DFT results

diamond-cubic Ge, (F_i + Si_Ge) complex, experimental lattice constants, q = +1 by DFT (r2SCAN) => ⟨q_Bader⟩ over 4 Ge atoms at 4.5 Å from the defect centre 0.01 e, q_Bader(Ge) for one atom 4.6 Å from the defect center 0.01 e